La2YScO6 [Pm]; vdW-DF-cx; theoretical widest gap in the density of states around EF 3.707 eV; theoretical gap between the highest occupied and lowest unoccupied levels 3.707 eV
UPb₂TeO₈ [P2₁/c, no. 14], neutral V_Pb, 24-atom cell; HSE06; theoretical widest gap in the density of states around EF 1.705 eV; theoretical gap between the highest occupied and lowest unoccupied levels 1.705 eV